First-principles data

According to r2SCAN+rVV10, I substituting for Te (site 6 of 7) in Mo3VSeTe7 (space group P3m1) (1 in 21) has a substitutional energy of -0.11 eV.

At the PET-OMAD-S (machine-learned potential) level, a Cd dopant on a Ga site (CdGa) in Sc2Ru4GaAl (space group P4/mmm) (substitution level 1/4) shows a substitutional energy of 1.98 eV.